DFT results

1. Mo(C6H6)2 adsorption complex on an amorphous SiO2 surface carrying Si-CH3 groups (4.1 groups/nm²), molecularly adsorbed at 0.69 per nm²: r2SCAN+rVV10 (remark: one small patch, and a learned potential made the glass) deformation energy of the surface 0.02 eV, deformation energy of the adsorbate 0.00 eV, interaction energy of the deformed adsorbate and surface -0.59 eV, nonlocal dispersion term of the adsorption energy -0.40 eV
2. SiHMe3 adsorbed on Si(100)-(2×1), with one Cl on each dimer atom, molecularly adsorbed at 0.85 per nm²: r2SCAN+rVV10 deformation energy of the surface 0.00 eV, deformation energy of the adsorbate 0.00 eV, interaction energy of the deformed adsorbate and surface -0.28 eV, nonlocal dispersion term of the adsorption energy -0.20 eV